Calculated properties

At the r2SCAN+rVV10 level, one CO molecule in amorphous TiSi2O6 (at one cell's lowest site, centred 2.92 Å from the nearest atom of the undisturbed glass, closest contact C to Ti 2.50 Å, at rest) (remark: a learned potential made the glass; bonds of the glass change) shows an ω_harm of the guest (highest mode, fixed host) of 2220 cm^-1, a 2nd highest harmonic eigenfrequency of the guest with the glass immobilised of 300 cm^-1, a rigid-host harmonic frequency ω of guest mode 3 (in descending order of frequency) of 240 cm^-1, a 4th highest harmonic eigenfrequency of the guest with the glass immobilised of 130 cm^-1, a 5th highest harmonic eigenfrequency of the guest with the glass immobilised of 100 cm^-1 and a 6th highest harmonic eigenfrequency of the guest with the glass immobilised of 60 cm^-1.